First-principles data

reduced-density amorphous InGaZnO4 (ρ = 5.53 g cm⁻³), Ga atom (neighbours O at 1.82, 1.85 and 1.87 Å; H at 1.60 Å; nearest metal Zn at 2.88 Å; 1.6 Å from the defect) at an O vacancy holding two H (charge +2; as one H on metal and a hydroxyl; the missing O was bonded to 1 In and 2 Ga; nearest metals Ga at 1.7 Å, In at 2.2 Å, Ga at 2.5 Å, Zn at 3.0 Å and Ga at 3.5 Å) / r2SCAN meta-GGA (remark: such values missed their lab check; a learned potential made the glass) / ⁷¹Ga NMR quadrupolar coupling parameter C_Q: 13.8 MHz / quadrupole asymmetry parameter η: 0.69